Calculated properties

formula, system, functional, remark, Cl-B bond distance [angstrom], chlorine–zirconium bond distance to the surface [angstrom], height relative to the topmost heavy atom of the surface before adsorption [angstrom]
hydroxylated monoclinic ZrO₂(1̄11) surface (4.5 bridging OH/nm²), "Cl atom (in BCl2; bonded to B, and to Zr of the surface; one of 2 alike) of the adsorbed product of the step O-H* + BCl3 → O-BCl2* + HCl, surface coverage 0.75 nm⁻²", r²SCAN+rVV10, the product may have lower forms, 2.04, 2.69, 1.2